Simulation summary

zinc-blende AlAs (space group F-43m) | DFT-PBEsol | calculated smallest direct gap: 1.897 eV [experiment: smallest direct gap 3.14 eV (zincblende, 300 K, transmission)]